InGaSb2 [P3m1] by DFT (PBEsol) (remark: doubtful) → C44 19.37 GPa, ν_H 0.278, H_V (empirical estimate) 3.620 GPa, longitudinal sound speed in the polycrystalline material 3.720 km/s, isotropic aggregate V_S 2.064 km/s, Θ_D (elastic) 216.6 K
NbCo2Al [P4/mmm] by MACE-MPA-0 (machine-learned potential) → C44 87.46 GPa, ν_H 0.311, longitudinal sound speed in the polycrystalline material 6.484 km/s, isotropic aggregate V_S 3.394 km/s, Θ_D (elastic) 480.3 K
TiSn2S3Se3 [R3] by SevenNet-0+D3(BJ) (machine-learned potential) → C44 5.34 GPa, ν_H 0.341
Al2NP [P3m1] by PET-OMat-S (machine-learned potential) → C44 53.99 GPa, ν_H 0.279, H_V (empirical estimate) 8.880 GPa
In4GaP2As3 [R3m] by PET-OMat-S (machine-learned potential) → C44 25.80 GPa, ν_H 0.273, H_V (empirical estimate) 4.310 GPa, longitudinal sound speed in the polycrystalline material 4.284 km/s, isotropic aggregate V_S 2.396 km/s, Θ_D (elastic) 263.9 K
MgHg3S3O [P3m1] by MACE-MPA-0 (machine-learned potential) → C44 12.00 GPa, ω_max(Γ) of the simulation cell 539.5 cm-1, mixing energy relative to MgHg3O4 and MgHg3S4 in the P3m1 structure 15.42 meV per atom, ν_H 0.393, longitudinal sound speed in the polycrystalline material 3.332 km/s, isotropic aggregate V_S 1.397 km/s
AuInSn2 [P-6m2] by PET-MAD-S 1.6 (machine-learned potential) → C44 8.36 GPa, ν_H 0.401
Hf5CN4 [I4/m] by PET-OMAD-S (machine-learned potential) → C44 133.1 GPa, ν_H 0.239, longitudinal sound speed in the polycrystalline material 5.911 km/s, isotropic aggregate V_S 3.461 km/s, Θ_D (elastic) 505.6 K
TiNbC [P3m1] by PET-MAD-S 1.6 (machine-learned potential) (remark: doubtful: the cell is unstable against strain in DFT) → C44 20.42 GPa, ν_H 0.380, longitudinal sound speed in the polycrystalline material 5.994 km/s, isotropic aggregate V_S 2.636 km/s, Θ_D (elastic) 371.1 K
GaVGe2 [P3m1] by PET-OMat-S (machine-learned potential) → C44 9.93 GPa
HfWN2 [P-6] by MACE-MPA-0 (machine-learned potential) → C44 85.10 GPa, ω_max(Γ) of the simulation cell 545.7 cm-1, ν_H 0.404
Hf3C2N [I4/mmm] by PET-OMat-S (machine-learned potential) → C44 163.8 GPa, ν_H 0.205, longitudinal sound speed in the polycrystalline material 6.116 km/s, isotropic aggregate V_S 3.724 km/s, Θ_D (elastic) 531.4 K